DFT results

## K$_{3}$Ce$_{3}$GeS$_{8}$ (R$\bar{3}$m)
r2SCAN+rVV10 results
electric field gradient (EFG) V$_{zz}$ at potassium nuclei: -1.57 ×10²¹ V/m²
K-site field-gradient asymmetry parameter: 0.32
absolute value of eQV_zz/h at the potassium nucleus: 2.29 MHz
highest NQR transition frequency for K: 1.17 MHz
electric field gradient (EFG) V$_{zz}$ at germanium nuclei: -1.38 ×10²¹ V/m²
Ge-site field-gradient asymmetry parameter: 0.00

## SrMg2(PO4)2 (P-3)
r2SCAN meta-GGA results
energy above the convex hull: 24 meV atom⁻¹
cohesive energy: 5.60 eV/atom
ρ$_{calc}$: 2.91 g/cm³

## lead niobium vanadium oxide (PbNbVO$_{6}$) (P3)
r2SCAN shifted to the HSE06 gap results
refractive index extrapolated to infinite wavelength: 2.33
high-frequency relative permittivity: 5.42
index of refraction at 589 nm: 2.45
Δn(λ → ∞): 0.196
Δn at 589 nm: 0.221
Abbe number V$_{d}$: 13

## PuOCl2 (Immm)
r2SCAN+rVV10 shifted to the HSE06 gap results
refractive index along the a axis at 589 nm: 2.42
real part of the refractive index for E ∥ b at 589 nm: 2.03
n (E ∥ c, λ = 589 nm): 1.87

## nalipoite (NaLi$_{2}$PO$_{4}$)
r2SCAN+SOC results
spin-splitting energy ΔE (VB): 0.00 meV
valence-band spin-splitting constant: 0.00 eV Å
SOC-induced conduction-band spin splitting: 0.00 meV
spin-splitting coefficient α$_{CB}$: 0.00 eV Å

## barium platinum boride (BaPt$_{6}$B$_{4}$) (P$\bar{3}$m1)
r2SCAN meta-GGA results
real part of the dielectric function at 633 nm: 2.2
imaginary part of the dielectric function at 633 nm: 21

## strontium gallium tin oxide (SrGa$_{2}$SnO$_{6}$) (R$\bar{3}$)
r2SCAN meta-GGA results
electron effective mass m$_{n}$* (density of states): 0.36 m₀
effective DOS N$_{c}$ (T = 300 K): 5.5e+18 cm^-3
CB1–CB2 separation: 3.32 eV
m$_{h}$: 4.0 m₀
hole DOS effective mass: 20 m₀
effective DOS N$_{v}$ (T = 300 K): 2.3e+21 cm^-3

## Ca2NiAtO6 (P21/c)
r2SCAN+U results
N_3d(E$_{F}$) of Ca in states/(eV·Ca atom): 0.003
N_3d(E$_{F}$) of Ni in states/(eV·Ni atom): 0.035
N_6p(E$_{F}$) of At in states/(eV·At atom): 0.00
N_2p(E$_{F}$) of O in states/(eV·O atom): 0.062

## V6MoGe (Cmmm)
r2SCAN meta-GGA results
C44: 77.4 GPa
C55: 64.7 GPa
C66: 75.2 GPa

## NbSeBr (R3m)
r2SCAN meta-GGA results
calculated VBM–CBM gap: 0.55 eV

## Y-Ag-Zn compound YAg$_{2}$Zn$_{3}$ (P6/mmm)
r2SCAN meta-GGA results
real part of the dielectric function at 633 nm: -8.6
imaginary part of the dielectric function at 633 nm: 10

## La2ScInO6 (P21/c)
r2SCAN shifted to the HSE06 gap results
refractive index at 589 nm nearly normal to the ab plane: 2.04
real part of the refractive index for E ∥ b at 589 nm: 2.07
index of refraction at 4° to the a-axis for a wavelength of 589 nm: 2.08

## tantalum platinum telluride (Ta$_{2}$PtTe$_{6}$) (C2/m)
r2SCAN+rVV10 results
formation energy from the elements: -0.38 eV/atom

## Sc-Ni-Zn compound Sc$_{8}$NiZn$_{2}$ (C2/m)
r2SCAN meta-GGA results
density of states at the Fermi energy: 0.65 per eV per atom

## Ca3BiAs (Pmmn)
r2SCAN+rVV10 results
As 4p PDOS per atom integrated over occupied states: 5.0
occupied As 4p band center relative to the valence band maximum: -1.74 eV

## PF$_{5}$ (P6$_{3}$/mmc)
r2SCAN+rVV10 results
electric field gradient (EFG) V$_{zz}$ at phosphorus nuclei: -1.46 ×10²¹ V/m²
P-site field-gradient asymmetry parameter: 0.00

## rubidium sodium magnesium hydride (Rb$_{2}$NaMg$_{2}$H$_{7}$) (I4/mmm)
r2SCAN meta-GGA results
energy above the convex hull: 29 meV atom⁻¹
cohesive energy: 2.16 eV/atom
ρ$_{calc}$: 2.35 g/cm³

## Pd-Au-Al compound PdAu$_{3}$Al (C2/m)
r2SCAN meta-GGA results
C11: 160 GPa
C12: 128 GPa
C13: 128 GPa
C22: 194 GPa
C23: 117 GPa
C33: 214 GPa

## Hf$_{2}$Zr$_{3}$P$_{2}$Te$_{4}$ (R$\bar{3}$m)
r2SCAN+rVV10 results
remark: metallic, and in good metals electrons carry most of the heat
Pugh ratio (K/G): 1.70
longitudinal speed of sound: 3.77 km s⁻¹
transverse sound velocity: 2.17 km s⁻¹
average speed of sound: 2.41 km s⁻¹
Debye temperature: 251 K
minimum lattice thermal conductivity κ$_{min}$: 0.55 W/m-K

## Y-Co compound Y$_{4}$Co$_{3}$ (P$\bar{3}$)
r2SCAN meta-GGA results
Y 4d PDOS per atom integrated over occupied states: 2.1
Y 4d-band center vs. E$_{F}$ (occupied states): -1.64 eV
Co 3d PDOS per atom integrated over occupied states: 7.9
Co 3d-band center vs. E$_{F}$ (occupied states): -1.94 eV

## Tl$_{2}$UGeTe$_{4}$ (P2/m)
r2SCAN+rVV10 results
volume: 33.4 Å3/atom

## Ag4Al7 (C2/m)
r2SCAN meta-GGA results
incompressibility: 100 GPa

## CaCo2Ga2B (P4/mmm)
r2SCAN meta-GGA results
wavelength of the dip in R(λ): 490 nm
reflectance at the dip minimum: 32 %

## lithium silver uranium selenide (Li$_{2}$AgUSe$_{4}$) (P2/m)
r2SCAN meta-GGA results
volume: 22.1 Å3/atom